Simulation summary

Cs2Ag2SnTe4 [#42]; r2SCAN+rVV10 shifted to the HSE06 gap; long-wavelength refractive index: 2.73; ε_∞: 7.45; n at 589 nm: 3.80; birefringence in the long-wavelength limit: 0.391; birefringence at a wavelength of 589 nm: 1.203; direct optical absorption onset E_onset at 1 μm⁻¹: 1.71 eV
clinoatacamite (dicopper chloride trihydroxide); r2SCAN+U; Cu 3d electron count per atom (filled states): 9.2; occupied Cu 3d band center relative to the valence band maximum: -3.39 eV; O 2p electron count per atom (filled states): 5.1; occupied O 2p band center relative to the valence band maximum: -3.89 eV; H 1s electron count per atom (filled states): 0.3; occupied H 1s band center relative to the valence band maximum: -6.27 eV
Rh4PdIn5 [#123]; r²SCAN; real part of the relative permittivity at 633 nm: -1.3; imaginary dielectric function ε_2(633 nm): 13
BaZn2(AsO4)2 [R-3]; r2SCAN shifted to the HSE06 gap; ordinary refractive index at 589 nm: 1.83; refractive index for 589 nm light polarised parallel to the c-axis: 1.82